Y/Zn(0001) (single adatom) was studied in r2SCAN+rVV10 (remark: this method missed its lab check on metal adatoms), where its E_ads (vs. isolated atom, negative = bound) equals -3.127 eV.

The nitrogen-fluorine pair (N_O–F_O) in A-La₂O₃ (charge -1, spin 1/2, on the O site with 6 La at a mean 2.73 Å and the O site with 4 La at a mean 2.39 Å, about Cs symmetry, nucleus: La with 1 N at 2.33 Å, 5 O at 2.35 to 2.89 Å and 1 F at 2.82 Å, 3.73 Å from the atom with the most spin, mean of 2 alike) was studied in DD-PBE0 on HSE06 geometries (remark: this charge is never the stable one; the defect's images may have set the spin's place), where its Voronoi spin population of the atom equals 0.043 electrons.

A surface O atom (bonded to 2 Hf; accepting an H bond from N; 0.8 Å below the adsorbate-free surface's top heavy atom) beside reacted HfCp(NMe2)3 (turned into C11H24HfN3 (with H from the slab, on Hf and O)) on hydroxylated (001) surface of monoclinic HfO₂ with 7.6 bridging OH groups per nm² (adsorbate coverage of 0.95 per nm²) was studied in r2SCAN ΔSCF on r2SCAN+rVV10 geometries (remark: its lab check passed, but had no case like this; other products may be lower), where its BE(O 1s) relative to E_vac of the surface prior to adsorption (single-line experimental calibration) equals 534.45 eV, its O 1s CLS relative to the substrate component equals -0.85 eV, its O 1s XPS shift due to initial-state effects, measured from the substrate's own peak equals -0.81 eV and its ΔBE_final(O 1s) vs. substrate peak equals -0.04 eV.

A Zn atom (bonded to 4 O; 3.98 Å from the defect) at an O vacancy holding one H (charge +1; as H on metal; the missing O was bonded to 2 In and 1 Zn; nearest metals Zn at 1.9 Å, In at 2.2 Å, In at 2.6 Å, Zn at 2.7 Å and In at 3.3 Å) in In-Zn-O in the amorphous phase (In:Zn at. ratio 5:1) was studied in HSE06 on r2SCAN geometries (remark: such values missed their lab check; a learned potential made the glass; includes a lasting rearrangement of the glass; the sign means little, as η is near 1), where its QCC C_Q for Zn-67 equals -25.3 MHz.

Within RPBE, an oxygen vacancy close to the interface between SiO₂ and the polar faces of 4H-SiC (model 3) (0.7 Å into the amorphous SiO2 from interface 1, the Si face, (0001), of 4H-SiC against SiO2, total charge 0, reaction: among the atoms of Si-Si + H2, a step that breaks H-H and forms Si-H and Si-H) (remark: one path at one site in one model; a more direct path may be much lower; not checked against measurements) is found to have an ETS relative to neutral site + H₂(g) of 1.55 eV.

The vacancy-beryllium pair (V_Ga–Be_Ga) in wurtzite GaN (net spin moment: 1 μB for charge +1, 0 μB for charge 0, metastable defect configuration for charge 0) was studied in HSE06 (remark: the same atoms are lower as another defect; such energies were too low in their lab check), where its vertical luminescence energy for conduction-band electron capture, initial defect charge +1 equals 0.81 eV, its optical ionization energy (vertical) for electron detrapping from charge 0 equals 2.18 eV, its vertical emission energy for radiative capture of a hole by the defect in charge state 0 equals 1.03 eV and its E_opt (vertical), hole photoionization to the valence band from charge +1 equals 2.41 eV.

Within r2SCAN, Ca and Ti co-doped wurtzite Al₀.₆₇Sc₀.₃₃N (4.17% and 4.17% of cation sites, respectively) (zero stress, one Al₂₈Sc₁₆Ti₂Ca₂N₄₈ SQS supercell, coherent switching path through the planar layered-hexagonal structure) (remark: not checked against measurements; probably an upper bound) is found to have a barrier height for polarization switching of 75.7 meV per formula unit.

the aqueous half-reaction [Ru(NH3)5(H2O)2]⁴⁺ + e⁻ ⇌ [Ru(NH3)5(H2O)]³⁺ + H2O was studied in ωB97M-V/SMD//B3LYP-D4 with no outer waters and a literature proton hydration energy (remark: this method missed its lab check; the method's mean absolute error on like measurements is 0.49 V), where its standard redox potential (vs. SHE) equals 2.85 V.

Hf in place of one Ta atom 0.8 Å below the Si-terminated TaSi2(10-12) surface was studied in rev-vdW-DF2, where its distance from the hafnium atom to its nearest tantalum neighbor equals 3.24 angstrom.

Within LAK on r2SCAN geometries, an O atom (bonded to 1 Ga and 2 Zn; 3.43 Å from the defect) at interstitial H (charge +1; as a hydroxyl; nearest metals Zn at 2.3 Å, Ga at 2.6 Å, Ga at 2.6 Å, Zn at 2.6 Å and Zn at 2.7 Å) in Ga-Zn-O in the amorphous phase (Ga:Zn at. ratio 1:1) (remark: such values missed their lab check; a learned potential made the glass) is found to have a C_Q(¹⁷O) of 5.37 MHz.

the reaction Ru(dmpd)2* → Ru(dmpd)* + dmpd* on Ru(0001) precovered with 1.3 dmpd per nm² (1.59 nm² cell, dmpd: 2,4-dimethylpentadienyl) was studied in r2SCAN+rVV10//rev-vdW-DF2 (remark: the same calculation in rev-vdW-DF2 missed its lab check on clean surfaces' barriers; the saddle is mainly another motion than the bond's breaking), where its transition-state energy relative to the adsorbed reactant equals 1.16 eV.

Within ωB97X-D3(BJ), the gas-phase protolysis Cu(P(CH3)3)Cp + CH3OH → Cu(P(CH3)3)(CH3O) + CpH is found to have a ΔS of reaction at 1 bar and 298 K of 23.3 J/(mol K) and a reaction zero-point energy change ΔE_ZPE of -1.6 kJ mol⁻¹.